Computed values

According to DFT (r2SCAN), monoclinic InGa₃Al₄N₂P₆ [Cm] (+3.6% shear strain between [100] and [010]) has an E_strained − E_unstrained of 3.012 meV/atom and a τ_shear of 1.425 GPa.

According to GFN1-xTB (tight binding), orthorhombic GaAlPAs [Pmm2] (-2% biaxial strain in the (001) plane) has an E_strained − E_unstrained of 5.653 meV/atom and an average in-plane normal stress (+ tensile, − compressive) of -2.107 GPa.

According to DFT (PBEsol), SrBiO3 [P21/c] (+1.5% shear strain between [100] and [010]) has an E_strained − E_unstrained of 0.665 meV/atom and a τ_shear of 0.916 GPa.

According to DFT (r2SCAN), AgAu3Hg4S4 [P-1] (+3% biaxial strain in the (100) plane) has an E_strained − E_unstrained of 5.821 meV/atom and an average in-plane normal stress (+ tensile, − compressive) of 1.215 GPa.